Simulation summary

Y$_4$MgZn$_2$Al in R$\bar{3}$m / DFT (r2SCAN) / Zn quadrupolar coupling constant C$_Q$ (absolute value): 1.95 MHz / highest zero-field quadrupole resonance frequency of the Zn nuclei: 0.585 MHz / principal EFG component V$_{zz}$ at the Al site: 0.09 ×10²¹ V/m² / electric field gradient asymmetry η at the aluminum nucleus: 0.00 / Al quadrupolar coupling constant C$_Q$ (absolute value): 0.314 MHz / highest zero-field quadrupole resonance frequency of the Al nuclei: 0.094 MHz
BaRuTaO$_6$ in P312 / hybrid DFT (HSE06) / calculated bandgap energy: 2.81 eV